At the r²SCAN level, Al11NbCa (No. 12) shows an interband ε2 (0.5 eV) of 86, an interband ε2 (0.75 eV) of 69, an interband ε2 (1 eV) of 65, an interband ε2 (1.25 eV) of 56, an interband ε2 (1.5 eV) of 51 and an interband ε2 (2 eV) of 37.
At the r²SCAN level, ZnRu6Zr5 (No. 71) shows an interband ε2 (0.5 eV) of 35, an interband ε2 (0.75 eV) of 27, an interband ε2 (1 eV) of 24, an interband ε2 (1.25 eV) of 21, an interband ε2 (1.5 eV) of 26 and an interband ε2 (2 eV) of 21.
According to r²SCAN, MoV2Ta (No. 123) has an interband ε2 (3 eV) of 21 and an interband ε2 (5 eV) of 16.
According to r2SCAN+rVV10, HfGeTe (No. 129) has an interband ε2 (0.5 eV) of 47, an interband ε2 (0.75 eV) of 12, an interband ε2 (1 eV) of 6.5, an interband ε2 (1.25 eV) of 6.9, an interband ε2 (1.5 eV) of 7.4 and an interband ε2 (2 eV) of 7.7.
According to r²SCAN, Pd2RhSc8 (No. 12) has an interband ε2 (0.5 eV) of 55, an interband ε2 (0.75 eV) of 39, an interband ε2 (1 eV) of 30, an interband ε2 (1.25 eV) of 25, an interband ε2 (1.5 eV) of 22 and an interband ε2 (2 eV) of 16.
At the r²SCAN level, Zr6FeAu2 (P-62m) shows an interband ε2 (3 eV) of 15 and an interband ε2 (5 eV) of 8.2.
According to r²SCAN, Sc2ZrRu5Si2 (P4/mbm) has an interband ε2 (3 eV) of 20 and an interband ε2 (5 eV) of 14.
At the r²SCAN level, BaAuIn2 (Cmcm) shows an interband ε2 (0.5 eV) of 47, an interband ε2 (0.75 eV) of 36, an interband ε2 (1 eV) of 26, an interband ε2 (1.25 eV) of 20, an interband ε2 (1.5 eV) of 21 and an interband ε2 (2 eV) of 19.
According to r²SCAN, Ti6Ir5Cu (Cmmm) has an interband ε2 (0.5 eV) of 60, an interband ε2 (0.75 eV) of 41, an interband ε2 (1 eV) of 30, an interband ε2 (1.25 eV) of 32, an interband ε2 (1.5 eV) of 27 and an interband ε2 (2 eV) of 20.
At the r²SCAN level, SnAu2AgBa (No. 119) shows an interband ε2 (3 eV) of 6.5 and an interband ε2 (5 eV) of 5.4.
According to r²SCAN, MgTa2Ir2 (P4/mbm) has an interband ε2 (0.5 eV) of 48, an interband ε2 (0.75 eV) of 39, an interband ε2 (1 eV) of 29, an interband ε2 (1.25 eV) of 27, an interband ε2 (1.5 eV) of 26 and an interband ε2 (2 eV) of 24.
According to r²SCAN, AlAgCuMg3Y3 (No. 174) has an interband ε2 (0.5 eV) of 61, an interband ε2 (0.75 eV) of 52, an interband ε2 (1 eV) of 32, an interband ε2 (1.25 eV) of 23, an interband ε2 (1.5 eV) of 26 and an interband ε2 (2 eV) of 18.
At the r²SCAN level, Ir (P42/mnm) shows an interband ε2 (0.5 eV) of 84, an interband ε2 (0.75 eV) of 81, an interband ε2 (1 eV) of 100, an interband ε2 (1.25 eV) of 86, an interband ε2 (1.5 eV) of 67 and an interband ε2 (2 eV) of 45.
At the r²SCAN level, Sc3InO (Cmcm) shows an interband ε2 (0.5 eV) of 30, an interband ε2 (0.75 eV) of 20, an interband ε2 (1 eV) of 19, an interband ε2 (1.25 eV) of 17, an interband ε2 (1.5 eV) of 16 and an interband ε2 (2 eV) of 13.
According to r²SCAN, Zr2Sc3S8 (No. 12) has an interband ε2 (3 eV) of 9.1 and an interband ε2 (5 eV) of 6.0.
At the r²SCAN level, VRhIr6 (P4/mmm) shows an interband ε2 (3 eV) of 23 and an interband ε2 (5 eV) of 7.5.